Formula, Case, Method, Remark, Isotropic ¹⁷O HFCC [MHz], ¹⁷O anisotropic hfi parameter (A∥ − a)/2 [MHz], C_Q(¹⁷O) [MHz], Spin density integrated over the atom's Voronoi cell [electrons]
monoclinic HfO2, "Y–S defect pair (Y(Hf)–S(O)), charge 0, spin 1/2, on the O site with 3 Hf at a mean 2.08 Å, about C1 symmetry, nucleus: O with 3 Hf at 2.08 to 2.15 Å, 2.56 Å from the atom with the most spin", DD-PBE0 on HSE06 geometries, this charge is never the stable one, -7.78, -5.58, -1.36, 0.033
alpha-Al2O3, "Zr–Zn defect pair (Zr(Al)–Zn(Al)), charge +1, spin 1/2, about C1 symmetry, nucleus: O with 4 Al at 1.88 to 2.04 Å, 2.42 Å from the atom with the most spin", PBEsol on HSE06 geometries, -, -16.2, -31.2, -1.48, 0.194